Calculated properties

triclinic C12H12N6O4 (P-1)
functional: r2SCAN+rVV10
dNN(C–H): 1.08 Å
N–N nearest-neighbor distance: 1.14 Å
dNN(C–O): 1.21 Å
C–C nearest-neighbor distance: 1.38 Å

monoclinic MnCaGe2O6 (C2/c)
functional: r2SCAN+U
elastic stiffness C44: 52.6 GPa
elastic stiffness C55: 34.7 GPa
elastic stiffness C66: 53.4 GPa
elastic stiffness C15: 17.5 GPa
elastic stiffness C25: 3.3 GPa
elastic stiffness C35: 17.6 GPa

monoclinic Y4S3 (C2/m)
functional: r2SCAN
elastic stiffness C46: -10.2 GPa

FeNiGe4 (I4/mcm)
functional: r2SCAN
electric field gradient Vzz at Ge: 5.00 ×10²¹ V/m²
Ge-site field-gradient asymmetry parameter: 0.79
magnitude of the Ge quadrupole coupling constant: 23.7 MHz
highest zero-field quadrupole resonance frequency of the Ge nuclei: 3.74 MHz